First-principles data

Compound	Symmetry	Theory	Result
Ta4AlC3 MAX phase	-	DFT-r2SCAN	plasma energy 3.5 eV; root mean square Fermi speed 0.42 ×10⁶ m/s; coupling weighted logarithmic mean phonon energy 24 meV; coupling weighted root mean square phonon energy 41 meV; lambda times mean square phonon energy 910 meV²; phonon energy below which half of lambda lies 20 meV
Ca3Al2Si2	Immm	DFT-r2SCAN	plasma energy 2.6 eV; root mean square Fermi speed 0.52 ×10⁶ m/s; states of both spins at Fermi level 0.24 per eV per atom; electron phonon coupling lambda 0.25; transport electron phonon coupling 0.26; phonon energy below which half of the transport coupling lies 21 meV
LiNi2Sn	Fm-3m	PBEsol + SOC	plasma energy 6.4 eV; root mean square Fermi speed 0.59 ×10⁶ m/s; states of both spins at Fermi level 0.58 per eV per atom; electron phonon coupling lambda 0.33; transport electron phonon coupling 0.36; phonon energy below which half of the transport coupling lies 9.4 meV
Pd2PtAg	Cmmm	PBEsol + SOC	plasma energy 5.7 eV; root mean square Fermi speed 0.43 ×10⁶ m/s; coupling weighted logarithmic mean phonon energy 14 meV; coupling weighted root mean square phonon energy 16 meV; lambda times mean square phonon energy 59 meV²; phonon energy below which half of lambda lies 14 meV
Pr7Pt3	P6_3mc	DFT-r2SCAN	plasma energy 1.8 eV; root mean square Fermi speed 0.21 ×10⁶ m/s; coupling weighted logarithmic mean phonon energy 7.6 meV; coupling weighted root mean square phonon energy 9.0 meV; lambda times mean square phonon energy 52 meV²; phonon energy below which half of lambda lies 7.7 meV
ZrNbC2	R-3m	DFT-r2SCAN	plasma energy (a) 5.6 eV; plasma energy (c) 6.0 eV
RhGa4Al	I4/mcm	DFT-r2SCAN	plasma energy 4.1 eV; root mean square Fermi speed 0.52 ×10⁶ m/s; states of both spins at Fermi level 0.39 per eV per atom; electron phonon coupling lambda 0.84; transport electron phonon coupling 0.83; phonon energy below which half of the transport coupling lies 14 meV
ZrTaC2	R-3m	DFT-r2SCAN	plasma energy (a) 6.1 eV; plasma energy (c) 6.5 eV
SrAu4Cd2	I4/mmm	PBEsol + SOC	plasma energy 4.8 eV; root mean square Fermi speed 0.85 ×10⁶ m/s; states of both spins at Fermi level 0.25 per eV per atom; electron phonon coupling lambda 0.25; transport electron phonon coupling 0.25; phonon energy below which half of the transport coupling lies 7.4 meV
Tb3SiBr3	I4132	DFT-r2SCAN	plasma energy 1.9 eV; root mean square Fermi speed 0.35 ×10⁶ m/s; coupling weighted logarithmic mean phonon energy 11 meV; coupling weighted root mean square phonon energy 16 meV; lambda times mean square phonon energy 67 meV²; phonon energy below which half of lambda lies 10 meV
Nd4MgIr	F-43m	DFT-r2SCAN	plasma energy 1.8 eV; root mean square Fermi speed 0.20 ×10⁶ m/s; states of both spins at Fermi level 0.86 per eV per atom; electron phonon coupling lambda 0.53; transport electron phonon coupling 0.55; phonon energy below which half of the transport coupling lies 8.1 meV
ordered Sr0.5Ca0.5NiIn2	Amm2	DFT-r2SCAN	plasma energy 4.2 eV; root mean square Fermi speed 0.58 ×10⁶ m/s; coupling weighted logarithmic mean phonon energy 11 meV; coupling weighted root mean square phonon energy 14 meV; lambda times mean square phonon energy 53 meV²; phonon energy below which half of lambda lies 12 meV